First-principles data

Calculations on substitutional Cd on the In site (Cd_In) in trigonal As1 Ga1 In1 N1 (P3m1) (1/9 substitution) with DFT-r2SCAN yield a substitution energy of 0.6 eV.
With r²SCAN+rVV10, we obtain for substitutional Cl on the O site (Cl_O) in hexagonal Ba1 C1 F2 Mn1 O3 (P6₃/m) (1/18 substitution) a substitution energy of 5.1 eV.
With PET-OMat-S (machine-learned potential), we obtain for substitutional Sn on the Al site (Sn_Al) (site 2 of 3) in hexagonal Al5 Mo1 (P6₃22) (1/30 substitution) a substitution energy of 1.2 eV.
Calculations on substitutional Pb on the P site (Pb_P) (site 5 of 7) in monoclinic Ag3 P11 (Cm) (1/22 substitution) with DFT-r2SCAN yield a substitution energy of 1.0 eV.